Calculated properties

DFT-r2SCAN run on Sc2RhSn in P4/mmm finished: interband ε2 (0.5 eV) = 19, interband ε2 (0.75 eV) = 24, interband ε2 (1 eV) = 26, interband ε2 (1.25 eV) = 31, interband ε2 (1.5 eV) = 34, interband ε2 (2 eV) = 21
DFT-r2SCAN run on hexagonal Sr2RhGa3 in No. 194 finished: interband ε2 (3 eV) = 11, interband ε2 (5 eV) = 6.3
DFT-r2SCAN run on La2Rh2Sn3 in C2/m finished: interband ε2 (0.5 eV) = 55, interband ε2 (0.75 eV) = 44, interband ε2 (1 eV) = 33, interband ε2 (1.25 eV) = 25, interband ε2 (1.5 eV) = 19, interband ε2 (2 eV) = 20
DFT-r2SCAN run on monoclinic AgCoSe2 in No. 12 finished: interband ε2 (3 eV) = 10, interband ε2 (5 eV) = 7.3
DFT-r2SCAN run on monoclinic Ti8FeCo2 in No. 12 finished: interband ε2 (0.5 eV) = 57, interband ε2 (0.75 eV) = 38, interband ε2 (1 eV) = 38, interband ε2 (1.25 eV) = 36, interband ε2 (1.5 eV) = 33, interband ε2 (2 eV) = 28
DFT-r2SCAN run on Ca5In4Ge in P4/mmm finished: interband ε2 (3 eV) = 8.4, interband ε2 (5 eV) = 4.7
r²SCAN+rVV10 run on La3RhTe2 in I4/mmm finished: interband ε2 (0.5 eV) = 18, interband ε2 (0.75 eV) = 9.7, interband ε2 (1 eV) = 6.1, interband ε2 (1.25 eV) = 1.7, interband ε2 (1.5 eV) = 3.1, interband ε2 (2 eV) = 4.2
DFT-r2SCAN run on monoclinic Zn2Sn2As3N in No. 5 finished: interband ε2 (3 eV) = 8.4, interband ε2 (5 eV) = 13